Computed values

amorphous HfOF2 (a-HfOF2), top Hf atom (originally bonded to 6 F) carrying 4 C2H5 (the surface has 4 F fewer), 1.39 nm² cell / r2SCAN+rVV10 (remark: one site of one small amorphous model) / Bader charge on Hf: 2.37 e / overall QTAIM (Bader) charge of the ligands: -2.00 e / Hf atom outward displacement: 0.16 Å / smallest bond length linking the hafnium atom to the surface: 2.09 Å / number of bonds still linking the Hf atom to the surface: 2